compound & case & functional & remark & log10 of an upper bound on the high-pressure rate constant in s⁻¹ (200 °C) & log10 of an upper bound on the high-pressure rate constant in s⁻¹ (300 °C) & log10 of an upper bound on the high-pressure rate constant in s⁻¹ (400 °C) \\
\hline
gas-phase reaction TeH(CF3) → TeH + CF3 & - & a collision-limit estimate on PBE0-D3(BJ) & not checked against measurements; spin-orbit coupling is treated only roughly & -5.1 & -1.3 & 1.4 \\
the gas-phase reaction GeCl3(O2CH) → GeCl3 + O2CH & - & a collision-limit estimate on ωB97M(2)//PBE0-D3(BJ) & not checked against measurements & -22.8 & -15.4 & -10.3 \\
gas-phase reaction WO2Et2 → WO2Et + Et & - & a collision-limit estimate on CCSD(T)//PBE0-D3(BJ) & not checked against measurements & -14.8 & -8.8 & -4.6 \\
gas-phase reaction AlMe2(acac) → AlMe(acac) + Me & acac: acetylacetonato & a collision-limit estimate on r²SCAN-D4//PBE0-D3(BJ) & not checked against measurements & -19.1 & -12.6 & -8.0 \\
gas-phase reaction AlCl2 → AlCl + Cl & - & a collision-limit estimate on CCSD(T)//PBE0-D3(BJ) & not checked against measurements & -16.1 & -10.6 & -6.8 \\
gas-phase reaction AlMe2Cl(NMe3) → AlMe2Cl + NMe3 & - & a collision-limit estimate on ωB97M-V//PBE0-D3(BJ) & not checked against measurements & 4.2 & 6.7 & 8.4 \\
gas-phase reaction GaMe(OMe)2 → GaMe(OMe) + OMe & - & a collision-limit estimate on ωB97M(2)//PBE0-D3(BJ) & not checked against measurements & -23.2 & -15.9 & -10.7 \\
gas-phase reaction GaMe2(OSiH3) → GaMe2 + OSiH3 & - & a collision-limit estimate on r²SCAN-D4//PBE0-D3(BJ) & not checked against measurements & -32.1 & -23.3 & -17.1 \\